Calculations on LuRhSn [P6̄2m, hexagonal] with r²SCAN yield a mean atoms-in-molecules (AIM) basin volume for Lu of 14.6 Å3, a mean atoms-in-molecules (AIM) basin volume for Rh of 23.0 Å3 and a mean atoms-in-molecules (AIM) basin volume for Sn of 22.5 Å3.

With r²SCAN+rVV10, we obtain for C₇H₁₂Cl₃CuNO [P1̄, triclinic] a mean atoms-in-molecules (AIM) basin volume for N of 13.1 Å3, a mean atoms-in-molecules (AIM) basin volume for H of 5.1 Å3, a mean atoms-in-molecules (AIM) basin volume for Cu of 11.6 Å3, a mean atoms-in-molecules (AIM) basin volume for C of 9.9 Å3, a mean atoms-in-molecules (AIM) basin volume for O of 17.4 Å3 and a mean atoms-in-molecules (AIM) basin volume for Cl of 30.5 Å3.

With r²SCAN+U, we obtain for Na₂CuPt₂O₆ [C2/m, monoclinic] a mean atoms-in-molecules (AIM) basin volume for Na of 8.1 Å3, a mean atoms-in-molecules (AIM) basin volume for Cu of 9.4 Å3, a mean atoms-in-molecules (AIM) basin volume for Pt of 13.2 Å3 and a mean atoms-in-molecules (AIM) basin volume for O of 13.2 Å3.

With r²SCAN+rVV10, we obtain for PdP₂S₆ [C2, monoclinic] a mean atoms-in-molecules (AIM) basin volume for Pd of 14.5 Å3, a mean atoms-in-molecules (AIM) basin volume for P of 10.7 Å3 and a mean atoms-in-molecules (AIM) basin volume for S of 25.3 Å3.

Calculations on Na₈GeP₄ [Fd3̄m, cubic] with r²SCAN yield a mean atoms-in-molecules (AIM) basin volume for Na of 10.9 Å3, a mean atoms-in-molecules (AIM) basin volume for Ge of 16.4 Å3 and a mean atoms-in-molecules (AIM) basin volume for P of 47.9 Å3.

With r²SCAN, we obtain for Cu3Au8Zn2 [Cmmm] a mean atoms-in-molecules (AIM) basin volume for Cu of 11.3 Å3, a mean atoms-in-molecules (AIM) basin volume for Au of 20.7 Å3 and a mean atoms-in-molecules (AIM) basin volume for Zn of 11.8 Å3.

With r²SCAN, we obtain for Sc3In3TiS8 [R-3m] a mean atoms-in-molecules (AIM) basin volume for Sc of 10.1 Å3, a mean atoms-in-molecules (AIM) basin volume for In of 26.3 Å3, a mean atoms-in-molecules (AIM) basin volume for Ti of 9.1 Å3 and a mean atoms-in-molecules (AIM) basin volume for S of 27.7 Å3.

With r²SCAN+rVV10, we obtain for CaIn₂Cl₆ [C2/c, monoclinic] a mean atoms-in-molecules (AIM) basin volume for Ca of 13.4 Å3, a mean atoms-in-molecules (AIM) basin volume for In of 22.2 Å3 and a mean atoms-in-molecules (AIM) basin volume for Cl of 34.0 Å3.

With r²SCAN+U, we obtain for KLiNpBr₅ [C2/c, monoclinic] a mean atoms-in-molecules (AIM) basin volume for K of 23.9 Å3, a mean atoms-in-molecules (AIM) basin volume for Li of 4.0 Å3, a mean atoms-in-molecules (AIM) basin volume for Np of 22.3 Å3 and a mean atoms-in-molecules (AIM) basin volume for Br of 45.1 Å3.

Calculations on CaRh₃ZnGa [P6̄m2, hexagonal] with r²SCAN yield a mean atoms-in-molecules (AIM) basin volume for Ca of 13.8 Å3, a mean atoms-in-molecules (AIM) basin volume for Rh of 20.4 Å3, a mean atoms-in-molecules (AIM) basin volume for Zn of 12.9 Å3 and a mean atoms-in-molecules (AIM) basin volume for Ga of 13.6 Å3.

With r²SCAN, we obtain for SrMg₉In₃ [C2/m, monoclinic] a mean atoms-in-molecules (AIM) basin volume for Sr of 22.9 Å3, a mean atoms-in-molecules (AIM) basin volume for Mg of 14.0 Å3 and a mean atoms-in-molecules (AIM) basin volume for In of 53.8 Å3.

With r²SCAN, we obtain for HfZr₃C₂Te₂ [P3m1, trigonal] a mean atoms-in-molecules (AIM) basin volume for Hf of 13.4 Å3, a mean atoms-in-molecules (AIM) basin volume for Zr of 13.7 Å3, a mean atoms-in-molecules (AIM) basin volume for C of 15.9 Å3 and a mean atoms-in-molecules (AIM) basin volume for Te of 29.0 Å3.

With r²SCAN+rVV10, we obtain for CsHg₂AlS₄ [I222, orthorhombic] a mean atoms-in-molecules (AIM) basin volume for Cs of 35.7 Å3, a mean atoms-in-molecules (AIM) basin volume for Hg of 26.1 Å3, a mean atoms-in-molecules (AIM) basin volume for Al of 5.3 Å3 and a mean atoms-in-molecules (AIM) basin volume for S of 31.8 Å3.

With r²SCAN, we obtain for Na₅Li₃Ti₂S₈ [C2/c, monoclinic] a mean atoms-in-molecules (AIM) basin volume for Na of 9.6 Å3, a mean atoms-in-molecules (AIM) basin volume for Li of 3.7 Å3, a mean atoms-in-molecules (AIM) basin volume for Ti of 10.1 Å3 and a mean atoms-in-molecules (AIM) basin volume for S of 36.7 Å3.

Calculations on Ca₂NiIrN₂ [Pmmm, orthorhombic] with r²SCAN yield a mean atoms-in-molecules (AIM) basin volume for Ca of 12.6 Å3, a mean atoms-in-molecules (AIM) basin volume for Ni of 17.8 Å3, a mean atoms-in-molecules (AIM) basin volume for Ir of 24.7 Å3 and a mean atoms-in-molecules (AIM) basin volume for N of 13.0 Å3.

Calculations on RbLuCuTe₃ [Cmcm, orthorhombic] with r²SCAN+rVV10 yield a mean atoms-in-molecules (AIM) basin volume for Rb of 28.5 Å3, a mean atoms-in-molecules (AIM) basin volume for Lu of 15.2 Å3, a mean atoms-in-molecules (AIM) basin volume for Cu of 15.9 Å3 and a mean atoms-in-molecules (AIM) basin volume for Te of 43.1 Å3.

Calculations on CrSbO₄ [I4̄m2, tetragonal] with r²SCAN+U yield a mean atoms-in-molecules (AIM) basin volume for Cr of 7.9 Å3, a mean atoms-in-molecules (AIM) basin volume for Sb of 9.1 Å3 and a mean atoms-in-molecules (AIM) basin volume for O of 13.9 Å3.

Calculations on Mg₂ZnGa₈ [P4/mmm, tetragonal] with r²SCAN yield a mean atoms-in-molecules (AIM) basin volume for Mg of 6.2 Å3, a mean atoms-in-molecules (AIM) basin volume for Zn of 15.8 Å3 and a mean atoms-in-molecules (AIM) basin volume for Ga of 21.1 Å3.

Calculations on Br [Cmce, orthorhombic] with r²SCAN+rVV10 yield a mean atoms-in-molecules (AIM) basin volume for Br of 30.5 Å3.

Calculations on CuIn3 [P21/m] with r²SCAN yield a mean atoms-in-molecules (AIM) basin volume for Cu of 16.6 Å3 and a mean atoms-in-molecules (AIM) basin volume for In of 23.2 Å3.

With r²SCAN, we obtain for BaZn2Ga2 [I4/mmm] a mean atoms-in-molecules (AIM) basin volume for Ba of 26.2 Å3, a mean atoms-in-molecules (AIM) basin volume for Zn of 20.2 Å3 and a mean atoms-in-molecules (AIM) basin volume for Ga of 21.8 Å3.

With r²SCAN, we obtain for TaV2Sb [Ama2] a mean atoms-in-molecules (AIM) basin volume for Ta of 17.1 Å3, a mean atoms-in-molecules (AIM) basin volume for V of 12.2 Å3 and a mean atoms-in-molecules (AIM) basin volume for Sb of 22.6 Å3.

With r²SCAN, we obtain for Zr₅Ru₄In [P4/mmm, tetragonal] a mean atoms-in-molecules (AIM) basin volume for Zr of 14.1 Å3, a mean atoms-in-molecules (AIM) basin volume for Ru of 21.7 Å3 and a mean atoms-in-molecules (AIM) basin volume for In of 26.1 Å3.

With r²SCAN, we obtain for Ta5Zn [Cmmm] a mean atoms-in-molecules (AIM) basin volume for Ta of 17.7 Å3 and a mean atoms-in-molecules (AIM) basin volume for Zn of 15.6 Å3.

With r²SCAN, we obtain for Li₃LaU₂Se₆ [C2/m, monoclinic] a mean atoms-in-molecules (AIM) basin volume for Li of 4.3 Å3, a mean atoms-in-molecules (AIM) basin volume for La of 21.9 Å3, a mean atoms-in-molecules (AIM) basin volume for U of 22.4 Å3 and a mean atoms-in-molecules (AIM) basin volume for Se of 37.1 Å3.

With r²SCAN+rVV10, we obtain for C₅H₆O₇U [P2₁, monoclinic] a mean atoms-in-molecules (AIM) basin volume for U of 14.8 Å3, a mean atoms-in-molecules (AIM) basin volume for H of 5.8 Å3, a mean atoms-in-molecules (AIM) basin volume for C of 6.6 Å3 and a mean atoms-in-molecules (AIM) basin volume for O of 16.2 Å3.

Calculations on C₅H₅BO₄ [P2₁/c, monoclinic] with r²SCAN+rVV10 yield a mean atoms-in-molecules (AIM) basin volume for C of 10.1 Å3, a mean atoms-in-molecules (AIM) basin volume for H of 4.0 Å3, a mean atoms-in-molecules (AIM) basin volume for B of 1.9 Å3 and a mean atoms-in-molecules (AIM) basin volume for O of 16.8 Å3.

With r²SCAN, we obtain for MnN [Pmmn, orthorhombic] a mean atoms-in-molecules (AIM) basin volume for Mn of 9.9 Å3 and a mean atoms-in-molecules (AIM) basin volume for N of 13.4 Å3.

Calculations on KOsH₂Br₈ [P1̄, triclinic] with r²SCAN+rVV10 yield a mean atoms-in-molecules (AIM) basin volume for K of 22.7 Å3, a mean atoms-in-molecules (AIM) basin volume for Os of 14.8 Å3, a mean atoms-in-molecules (AIM) basin volume for H of 4.7 Å3 and a mean atoms-in-molecules (AIM) basin volume for Br of 35.8 Å3.

With r²SCAN, we obtain for InGaO₃ [R3̄, rhombohedral] a mean atoms-in-molecules (AIM) basin volume for In of 11.7 Å3, a mean atoms-in-molecules (AIM) basin volume for Ga of 7.3 Å3 and a mean atoms-in-molecules (AIM) basin volume for O of 12.2 Å3.

Calculations on SrIn₂SnBi₂ [Pmc2₁, orthorhombic] with r²SCAN+rVV10 yield a mean atoms-in-molecules (AIM) basin volume for Sr of 21.5 Å3, a mean atoms-in-molecules (AIM) basin volume for In of 30.5 Å3, a mean atoms-in-molecules (AIM) basin volume for Sn of 33.9 Å3 and a mean atoms-in-molecules (AIM) basin volume for Bi of 39.0 Å3.

Calculations on Ni2Au8Zn [C2/m] with r²SCAN yield a mean atoms-in-molecules (AIM) basin volume for Ni of 11.1 Å3, a mean atoms-in-molecules (AIM) basin volume for Au of 17.8 Å3 and a mean atoms-in-molecules (AIM) basin volume for Zn of 11.3 Å3.